First-principles data

When Pt on Al's site in alpha-Al2O3 (R-3c) (net spin 1 μB at charge +2 and 0 μB at charge +1) is calculated with DD-r²SCAN (remark: such values missed their lab check), the relaxation energy (charge +2, from the geometry of charge +1) is 1.01 eV, the Huang Rhys factor (charge +2, from the geometry of charge +1) is 15, the effective phonon energy (charge +2, along the +2/+1 configuration coordinate) is 53 meV, the relaxation energy (charge +1, from the geometry of charge +2) is 1.30 eV, the Huang Rhys factor (charge +1, from the geometry of charge +2) is 18 and the effective phonon energy (charge +1, along the +2/+1 configuration coordinate) is 61 meV.